DFT results

Within r²SCAN, cubic perovskite SrNbO₃ (Pm3̄m) is found to have an electronic DOS in a window of about ±0.4 eV centered on the Fermi energy of 0.244 states/eV per atom.
LaAuO₃ (Ama2) was studied in r²SCAN, where its computed Eg equals 2.2 eV.
Hg4SeTe3 (P3m1) was studied in SevenNet-l3i5+D3(BJ) (machine-learned potential), where its Hill shear modulus equals 7.97 GPa, its Young's modulus E in the Hill approximation equals 22.38 GPa, its elastic stiffness c11 equals 49.38 GPa, its elastic stiffness c12 equals 38.69 GPa, its elastic stiffness c13 equals 27.56 GPa and its elastic stiffness c33 equals 65.03 GPa.
Co4Mn2GaSi (P4/nmm) (2 + 2 superlattice) was studied in PET-OMat-S (machine-learned potential), where its volume per atom equals 11 Å³ per atom.
Within HISS, NiSiGe (P4/nmm) (1/1 superlattice) is found to have a B0 of 153 GPa.
Within r²SCAN, ordered HfZrCSe₀.₅S₀.₅ (P3m1) (2/2 superlattice) is found to have an electronic DOS in a window of about ±0.4 eV centered on the Fermi energy of 0.205 states/eV per atom.
Zr6MnInBi (P-6) was studied in v2-sregTM, where its electronic DOS in a window of about ±0.4 eV centered on the Fermi energy equals 1.079 states/eV per atom.
Within r²SCAN, BaZnO2 (R-3m) is found to have a threshold energy for strong absorption (10 per micrometer) of 3.886 eV, a spectral reflectance at 589 nm of 9.519 %, a RI at 589 nm of 1.892, an optical constant k at λ = 589 nm of 0.000, a RI at 193 nm of 2.106 and an optical constant k at λ = 193 nm of 1.153.
WZ GaAs was studied in HSE, where its computed Eg equals 1.4 eV. Experimentally, GaAs (phase not stated) has a band gap of 1.42 eV (298 K, direct, intrinsic).
Ga4Se4TeS (Imm2) (1 + 1 superlattice) was studied in HSE, where its ΔHf equals -0.7 eV/atom.
ordered MnCo₂Si₀.₅Ge₀.₅ (P4/nmm) (2/2 superlattice) was studied in GGA-PBEsol, where its B0 equals 235 GPa.
A15 Ta3Ge (Pm-3n) was studied in SCAN+rVV10 (remark: doubtful: it includes the strain energy of another functional's geometry), where its ΔHf equals -0.2 eV/atom.
NbMoSe₄ (R3m) (1/1 superlattice) was studied in rev-vdW-DF2, where its electronic DOS in a window of about ±0.4 eV centered on the Fermi energy equals 0.416 states/eV per atom.
YCu₃AsP (P3̄m1) (2/2 superlattice) was studied in LDA, where its volume per atom equals 15 Å³ per atom.
ordered Mo₀.₅W₀.₅V₄ (P4/m) (1/1 superlattice) was studied in r²SCAN, where its electronic DOS in a window of about ±0.4 eV centered on the Fermi energy equals 1.305 states/eV per atom.
zinc-blende BP (F-43m) was studied in LDA, where its directional harmonic mean hole mass ⟨1/mh*⟩⁻¹ equals 0.280 mₑ and its median of the optical transition energies equals 5.993 eV.
ordered LaZr₀.₅Ti₀.₅Si₀.₅Ge₀.₅ (P222) (2/2 superlattice) was studied in MACE-MPA-0 (machine-learned potential), where its B0 equals 56 GPa.
Within LDA, Co2PtPdCuSi (Pmm2) (1 + 1 superlattice) is found to have a net magnetic moment μ of 0.4 μB/atom.
HfZrC2 (P63/mmc) was studied in vdW-DF (remark: doubtful: it includes the strain energy of another functional's geometry), where its ΔHf equals -1.0 eV/atom.
LaCuZn₂Si (Imm2) was studied in r²SCAN, where its electronic DOS in a window of about ±0.4 eV centered on the Fermi energy equals 0.366 states/eV per atom.
MoSe₂F (R3̄m) was studied in r²SCAN (remark: doubtful: the cell's symmetry or starting geometry may have kept it from a lower structure), where its electronic DOS in a window of about ±0.4 eV centered on the Fermi energy equals 0.516 states/eV per atom.
HfScNb₂ (Cmm2) was studied in PET-OMat-S (machine-learned potential), where its highest Γ-point phonon frequency of the simulation cell equals 198.7 cm⁻¹.
CaMg₂Sb₂ (I4/mmm) was studied in PET-OMat-S (machine-learned potential), where its ΔHf equals -0.5 eV/atom.
Within PET-MAD-S 1.6 (machine-learned potential), Ti₂Si (P4/nmm) is found to have a B0 of 124 GPa.